Computed values

Task: estimate the DFT-PBEsol result for NaClF (I4/mmm) (under biaxial strain of -1.6% in the (110) plane).
Answer: harmonic mean of the directional hole effective masses 1.718 m_e, energy relative to the unstrained structure 2.019 meV/atom and mean in-plane stress σ_∥ (positive = tensile) -1.015 GPa